{"formula": "Ca4Rh7As6", "sg": "#229", "xc": "DFT-PBE", "formation energy [eV/atom]": -0.82}
{"formula": "BaSbO2Cl", "sg": "#63", "xc": "r²SCAN+rVV10", "formation energy [eV/atom]": -2.39}
{"formula": "SrCaSn", "sg": "#62", "xc": "hybrid DFT (HSE06)", "formation energy [eV/atom]": -0.74}
{"formula": "Ac3AgSnS7", "sg": "#4", "xc": "hybrid DFT (HSE06)", "formation energy [eV/atom]": -1.62}
{"formula": "ZnMn4S5", "sg": "I-4m2", "xc": "r²SCAN+rVV10", "formation energy [eV/atom]": -1.07}
{"formula": "magnesium silicon arsenide", "sg": "#21", "xc": "DFT (r2SCAN)", "formation energy [eV/atom]": -0.41}
{"formula": "Cs2AgTeBr6", "sg": "#139", "xc": "r²SCAN+rVV10", "formation energy [eV/atom]": -1.08}
{"formula": "Ni2In-type calcium dihydride", "sg": "#194", "xc": "r²SCAN+rVV10", "formation energy [eV/atom]": -0.64, "measured": "CaH2 (Pnma): formation enthalpy = -186.2 kJ/mol (298 K)"}
{"formula": "CsCdAs", "sg": "#187", "xc": "r²SCAN+rVV10", "formation energy [eV/atom]": -0.53}
{"formula": "La2S3", "sg": "Pnma", "xc": "r²SCAN+rVV10", "formation energy [eV/atom]": -2.54, "measured": "formation enthalpy = -1184.1 kJ/mol (rhomb, 298 K)"}
{"formula": "Rb2MnMoBr6", "sg": "P2/c", "xc": "r²SCAN+U+rVV10", "formation energy [eV/atom]": -1.39}
{"formula": "LaBC7", "sg": "Ama2", "xc": "DFT-PBE", "formation energy [eV/atom]": -0.10}
{"formula": "BaSrPI", "sg": "R3m", "xc": "DFT (r2SCAN)", "formation energy [eV/atom]": -1.69}
{"formula": "Tl2Fe3O3(SO4)2", "sg": "#150", "xc": "DFT (r2SCAN)", "formation energy [eV/atom]": -1.46}
{"formula": "Li2Ni5O7", "sg": "C2/m", "xc": "DFT (r2SCAN)", "formation energy [eV/atom]": -1.36}
{"formula": "LiFe(PO4)F", "sg": "#2", "xc": "DFT (r2SCAN)", "formation energy [eV/atom]": -2.38}
{"formula": "lithium magnesium orthosilicate", "sg": "#10", "xc": "DFT (r2SCAN)", "formation energy [eV/atom]": -2.65}
{"formula": "TaReSi", "sg": "#46", "xc": "DFT (r2SCAN)", "formation energy [eV/atom]": -0.55}
{"formula": "Cs3Fe2Cl9", "sg": "#160", "xc": "r²SCAN+rVV10", "formation energy [eV/atom]": -1.78}
{"formula": "MnCrS2", "sg": "#160", "xc": "DFT (r2SCAN)", "formation energy [eV/atom]": -0.89}
{"formula": "As2SeS2", "sg": "#36", "xc": "vdW-DF3-opt2", "formation energy [eV/atom]": -0.12}
{"formula": "orthorhombic antiperovskite Ca3PN", "xc": "DFT (r2SCAN)", "formation energy [eV/atom]": -1.25}
{"formula": "Yb2ZrS4", "sg": "#139", "xc": "DFT (r2SCAN)", "formation energy [eV/atom]": -2.14}
{"formula": "FeOCl-type titanium(III) oxide chloride", "xc": "DFT-PBE", "formation energy [eV/atom]": -2.33, "measured": "formation enthalpy = -180 kcal/mol (298 K)"}